First-principles data

| crystal | case | theory | remark | shortest Cl(adsorbate)-Ta(surface) bond length [Å] | shortest H(adsorbate)-Ta(surface) bond length [Å] | shortest Si(adsorbate)-C(surface) bond length [Å] | largest Δd(Si-H) on adsorption [Å] | largest Δd(Si-Cl) on adsorption [Å] |
|---|---|---|---|---|---|---|---|---|
| SiH₂Cl₂ adsorbed on the clean TaC(100) surface | not dissociated, surface concentration 0.78E14 cm-2 | r2SCAN+rVV10 | at best metastable, as a reacted form is lower in r2SCAN+rVV10 | 2.74 | 2.13 | 1.80 | 0.138 | 0.131 |